formula & space group & method & bulk modulus [GPa] \\
\hline
orthorhombic NbRuIrCo & Pmmm & DFT-PBEsol & 300 \\
tetragonal CaLa$_2$Ga & P4mm & DFT-PBEsol & 29 \\
orthorhombic B$_2$NP & Pmc2$_1$ & DFT-PBEsol & 235 \\
hexagonal Mg$_3$AuGa$_3$Ge$_2$ & P$\bar{6}$2m & MACE-MPA-0 (machine-learned potential) & 58 \\